{"compound": "HfS2(0001) [P-3m1]/GaSe(0001) [P6_3/mmc] interface", "method": "r²SCAN+rVV10 with HSE06 band edges", "valence band discontinuity ΔEv (positive if higher in the film) [eV]": -1.51, "conduction band discontinuity ΔEc (positive if higher in the film) [eV]": -1.46}
{"compound": "MoTe2 on WS2", "method": "r²SCAN+rVV10", "Eb [meV/Å²]": 17.4, "interlayer separation [angstrom]": 3.68, "interlayer dipole step [eV]": -0.0476}
{"compound": "monolayer BiOBr on Sb(0001)", "method": "r²SCAN+rVV10", "unrelaxed interfacial cleavage energy [J/m^2]": 0.243, "interface distance d [angstrom]": 3.12, "contact work function [eV]": 4.58, "vacuum level shift on adding the 2D layer [eV]": 0.0917}
{"compound": "Lu2SiO5(11-1) [C2/c] covered by Pr(0001) [P6_3/mmc]", "method": "r²SCAN+rVV10", "minimum interfacial distance [angstrom]": 2.37, "dipole potential step across the interface [eV]": 1.29}
{"compound": "YCuO2(11-22) [P6_3/mmc]/ZnTe(100) [F-43m] interface", "method": "r²SCAN+rVV10 with HSE06 band edges", "valence band discontinuity ΔEv (positive if higher in the film) [eV]": -1.31, "conduction band discontinuity ΔEc (positive if higher in the film) [eV]": 0.588}
{"compound": "ZnAl2O4(100) [Fd-3m] covered by BaZrN2(001) [P4/nmm]", "method": "r²SCAN+rVV10", "minimum interfacial distance [angstrom]": 1.87, "dipole potential step across the interface [eV]": -3.65}
{"compound": "TiB2(0001) [P6/mmm] covered by Mg(0001) [P6_3/mmc]", "method": "r²SCAN+rVV10", "work of separation per unit area [J/m^2]": 3.92, "minimum interfacial distance [angstrom]": 2.40, "work function difference (film minus the substrate) [eV]": -2.37}
{"compound": "SrN2O6(110) [Pa-3] covered by AgAuF4(110) [I4/mcm]", "method": "r²SCAN+rVV10", "work of separation per unit area [J/m^2]": 0.407, "minimum interfacial distance [angstrom]": 2.28, "dipole potential step across the interface [eV]": -0.423}
{"compound": "W(111) [Im-3m] covered by CaAg(010) [Cmcm]", "method": "r²SCAN+rVV10", "work of separation per unit area [J/m^2]": 2.46, "minimum interfacial distance [angstrom]": 2.94, "work function difference (film minus the substrate) [eV]": -1.31}
{"compound": "CuInSe2(103) [I-42d] covered by ZnSiAs2(100) [I-42d]", "method": "r²SCAN+rVV10", "work of separation per unit area [J/m^2]": 0.840, "minimum interfacial distance [angstrom]": 2.29, "dipole potential step across the interface [eV]": -0.631}
{"compound": "Fd-3m YNi2(110) on R-3m KTbS2(10-14)", "method": "r²SCAN+rVV10 with HSE06 band edges", "remark": "this method failed a lab check: a barrier's change between two metals on one substrate; 4f levels left out", "electron Schottky barrier [eV]": 0.400, "hole Schottky barrier [eV]": 2.74}
{"compound": "Fm-3m SrTe(100) on P42/mnm SnO2(110), fit 2", "method": "r²SCAN+rVV10", "work of separation per unit area [J/m^2]": 0.857, "minimum interfacial distance [angstrom]": 2.44, "dipole potential step across the interface [eV]": -1.50}